DFT results

crystal & space group & case & functional & theoretical lowest direct bandgap [eV] & E$_{strain}$ [meV per atom] & half-trace of the in-plane stress tensor (compression negative) [GPa] \\
\hline
TlAgSe & Pnma, no. 62 & -2.4% equibiaxial strain in (010), other strain components zero & HSE06 & 1.167 & 8.075 & -2.317 \\